formula, space group, case, method, remark, result
a-In–Ga–Zn–O with cation ratio In:Ga:Zn = 3:2:1, -, "In atom (bonded to 7 O; 3.88 Å from the defect) at an O vacancy holding one H (charge +1; as H on metal; the missing O was bonded to 1 In, 2 Ga and 1 Zn; nearest metals Ga at 1.8 Å, In at 2.0 Å, Ga at 2.6 Å, Zn at 3.1 Å and Ga at 3.2 Å)", r2SCAN, "not checked against measurements; a learned potential made the glass; without the cell's charged background, about 0.2 eV higher per unit of positive charge; with the core hole its sign may differ", "In 1s binding energy shift without final-state effects, relative to the In average in the defect-free film 0.17 eV; initial-state chemical shift of the In 1s XPS binding energy from the same atom's defect-free value -0.09 eV"
monoclinic zirconia, P21/c, "nitrogen-silicon pair (N_O–Si_Zr), charge +2, spin 1/2, on the O site with 3 Zr at a mean 2.09 Å, about C1 symmetry, nucleus: N with 1 O at 1.36 Å, 1 Si at 1.84 Å and 1 Zr at 2.24 Å, part of the defect and with the most spin", DD-PBE0 on HSE06 geometries, "the sign means little, as η is near 1", ¹⁴N quadrupole coupling constant e²qQ/h -5.03 MHz
HF-mediated Si–O bond scission in the SiO2 model cluster Si(OH)F2-OSiH3 in water, -, "microsolvated by 2 extra waters, 1 mol/L etchant, associative route", LC-ωPBE-D3(BJ)/SMD//B3LYP-D4, "this method missed its lab check; in ωB97M-V/SMD it lies below a neighboring minimum, so is no barrier from that side", Gibbs energy ΔG of transition state 2 (transfer of hydrogen) relative to the infinitely separated reactants at 25 °C 27.6 kJ mol⁻¹
decomposition of adsorbed AlF to Al and F adatoms over aluminum-terminated Ni2Al3(10-11), -, -, RPBE//rev-vdW-DF2, -, "ETS − EIS, with the adsorbed reactant as initial state 0.82 eV; transition-state level on the energy profile, with the gas-phase reactant as zero -1.15 eV"
Ge at the Ru(0001)/bcc Ta(110) coincidence interface, -, "0.76 nm² of interface per solute atom, supercell with 6:5 surface cells, rotation angle 19.5°, in-plane strains in Ta of 0.2% and -1.8%", r2SCAN, "not checked against measurements; an idealized interface, with no sites tried inside the Ta", "lowest segregation energy, referenced to a substitutional site in bulk Ru (negative values favour segregation) -0.55 eV"
O vacancy near the interface of SiO2 on polar Al0.25Ga0.75N surfaces, -, "2.6 Å into a-SiO2 from interface 1, where SiO2 meets the metal-polar (0001) face of Al0.25Ga0.75N, site with 2 bonds to Si", HSE06, one site in one model; this method missed its lab check, "Fermi level position above the Al0.25Ga0.75N VBM where the stable charge state changes between +2 and 0 1.36 eV; trap depth below the Al0.25Ga0.75N conduction band edge, +2/0 transition 2.36 eV; thermodynamic charge-state transition energy (+2/0) measured from the valence band top of amorphous SiO2 2.36 eV; Ec − E(+2/0), amorphous SiO2 5.11 eV"
SiH4 adsorbed on Si-terminated NiSi2(111) precovered with 13.0 Ni per nm², -, 1.15 nm² cell, r2SCAN+rVV10//rev-vdW-DF2, the same calculation in rev-vdW-DF2 missed its lab check on clean surfaces, E_ads (negative if bound) -1.91 eV
a-WO3, -, "one Ar atom, diffusion bottleneck in a single cell, its center 3.4 Å from the closest atom of the guest-free glass, closest contact d(Ar–O) = 3.40 Å", r2SCAN on r2SCAN+rVV10 geometries, "not checked against measurements; a learned potential made the glass; its cells are open ones, with large voids; one of the path's saddles is unconfirmed, so the barrier may be too low", "activation energy of permeability (peak of the lowest-barrier path across the glass, gas-phase reference) -0.03 eV"